DFT results

a-In–Ga–Zn–O with cation ratio In:Ga:Zn = 2:1:1, O atom (of those within 4 Å) whose 1s level changes most at an O vacancy (charge 0); r2SCAN with a full core hole (remark: such values missed their lab check; a learned potential made the glass; some sites may ionize in a larger cell; some sites include a lasting rearrangement of the glass); normalized first moment of the O K-edge absorption spectrum over 528–548 eV (1 eV broadening, calibrated to the measured ZnO peak, 16-site average): 538.49 eV; minimum over 16 sites of the intensity-weighted mean energy of the O K-edge absorption in the 528–548 eV range, with 1 eV broadening and calibration to the measured ZnO peak: 537.87 eV; highest O K-edge XAS centroid among 16 sites (528–548 eV window, 1 eV broadening, aligned to the experimental peak of ZnO): 539.02 eV; 1-sigma spread of the intensity-weighted mean energy of the O K-edge absorption over 16 sites: 0.30 eV; centroid of the O K-edge X-ray absorption spectrum from 528 to 548 eV, broadened by 1 eV, aligned to the experimental peak of ZnO and averaged over the 3 O sites coordinated by 2 In and 1 Ga: 538.72 eV; centroid of the O K-edge X-ray absorption spectrum from 528 to 548 eV, broadened by 1 eV, aligned to the experimental peak of ZnO and averaged over the 4 O sites coordinated by 2 In and 1 Zn: 538.38 eV
InGaZnO$_{4}$ (amorphous, low density, 5.24 g/cm³), hydroxyl's O at interstitial H (charge +1); r2SCAN with half a core hole (remark: such values missed their lab check; a learned potential made the glass; some sites aren't minima in HSE06; some sites include a lasting rearrangement of the glass); centroid of the O K-edge X-ray absorption spectrum from 528 to 548 eV, broadened by 1 eV, aligned to the experimental peak of ZnO and averaged over the 3 O sites coordinated by 1 Ga and 1 Zn: 540.25 eV; centroid of the O K-edge X-ray absorption spectrum from 528 to 548 eV, broadened by 1 eV, aligned to the experimental peak of ZnO and averaged over the 3 O sites coordinated by 2 In and 1 Zn: 539.77 eV; centroid of the O K-edge X-ray absorption spectrum from 528 to 548 eV, broadened by 1 eV, aligned to the experimental peak of ZnO and averaged over the 3 O sites coordinated by 1 In and 1 Ga: 540.39 eV; centroid of the O K-edge X-ray absorption spectrum from 528 to 548 eV, broadened by 1 eV, aligned to the experimental peak of ZnO and averaged over the 3 O sites coordinated by 1 In and 2 Zn: 539.94 eV; O K-edge onset shift relative to the same atom without the defect, averaged over 16 sites: 2.25 eV; lowest value over 16 sites of the oxygen K-edge X-ray absorption onset shift, referenced to the same atom without the defect: 1.72 eV
amorphous In-Ga-Zn oxide (In:Ga:Zn = 1:2:1), O atom (of those within 4 Å) whose 1s level changes most at an O vacancy (charge 0); r2SCAN with half a core hole (remark: such values missed their lab check; a learned potential made the glass; some sites include a lasting rearrangement of the glass); normalized first moment of the O K-edge absorption spectrum over 528–548 eV (1 eV broadening, calibrated to the measured ZnO peak, 16-site average): 538.89 eV; minimum over 16 sites of the intensity-weighted mean energy of the O K-edge absorption in the 528–548 eV range, with 1 eV broadening and calibration to the measured ZnO peak: 538.29 eV; highest O K-edge XAS centroid among 16 sites (528–548 eV window, 1 eV broadening, aligned to the experimental peak of ZnO): 539.32 eV; 1-sigma spread of the intensity-weighted mean energy of the O K-edge absorption over 16 sites: 0.31 eV; centroid of the O K-edge X-ray absorption spectrum from 528 to 548 eV, broadened by 1 eV, aligned to the experimental peak of ZnO and averaged over the 4 O sites coordinated by 2 Ga and 1 Zn: 539.17 eV; normalized first moment of the O K-edge absorption spectrum over 528–548 eV (1 eV broadening, calibrated to the measured ZnO peak, 4-site average for O bound to 1 In, 1 Ga and 1 Zn): 538.87 eV
amorphous In-Ga-Zn oxide (In:Ga:Zn = 2:2:1), hydroxyl's O at interstitial H (charge +1); LAK with a full core hole on r2SCAN geometries (remark: such values missed their lab check; a learned potential made the glass; some sites include a lasting rearrangement of the glass); normalized first moment of the O K-edge absorption spectrum over 528–548 eV (1 eV broadening, calibrated to the measured ZnO peak, 16-site average): 539.42 eV; minimum over 16 sites of the intensity-weighted mean energy of the O K-edge absorption in the 528–548 eV range, with 1 eV broadening and calibration to the measured ZnO peak: 538.94 eV; highest O K-edge XAS centroid among 16 sites (528–548 eV window, 1 eV broadening, aligned to the experimental peak of ZnO): 540.22 eV; 1-sigma spread of the intensity-weighted mean energy of the O K-edge absorption over 16 sites: 0.35 eV; centroid of the O K-edge X-ray absorption spectrum from 528 to 548 eV, broadened by 1 eV, aligned to the experimental peak of ZnO and averaged over the 3 O sites coordinated by 1 Ga and 1 Zn: 539.42 eV; centroid of the O K-edge X-ray absorption spectrum from 528 to 548 eV, broadened by 1 eV, aligned to the experimental peak of ZnO and averaged over the 3 O sites coordinated by 1 In and 1 Ga: 539.80 eV
a-In–Ga–Zn–O with cation ratio In:Ga:Zn = 10:1:1, O atom (of those within 4 Å) whose 1s level changes most at an O vacancy (charge 0); LAK with a full core hole on r2SCAN geometries (remark: such values missed their lab check; a learned potential made the glass; most sites may ionize in a larger cell; some sites include a lasting rearrangement of the glass); normalized first moment of the O K-edge absorption spectrum over 528–548 eV (1 eV broadening, calibrated to the measured ZnO peak, 14-site average): 538.19 eV; minimum over 14 sites of the intensity-weighted mean energy of the O K-edge absorption in the 528–548 eV range, with 1 eV broadening and calibration to the measured ZnO peak: 537.98 eV; highest O K-edge XAS centroid among 14 sites (528–548 eV window, 1 eV broadening, aligned to the experimental peak of ZnO): 538.55 eV; 1-sigma spread of the intensity-weighted mean energy of the O K-edge absorption over 14 sites: 0.18 eV; centroid of the O K-edge X-ray absorption spectrum from 528 to 548 eV, broadened by 1 eV, aligned to the experimental peak of ZnO and averaged over the 3 O sites coordinated by 2 In and 1 Ga: 538.32 eV; O K-edge XAS centroid (528–548 eV, 1 eV broadening, calibrated to the measured ZnO peak, averaged over the 5 O sites bonded to 4 In): 538.09 eV